Calculated properties

According to revPBE+D3(BJ), the (110) face of cadmium(II) telluride (CdTe) (9.4 Å film) has an ionization energy of 5.24 eV. When it is measured, the ionisation energy is 5.79 eV (single crystal, (110) face, 1x1 surface).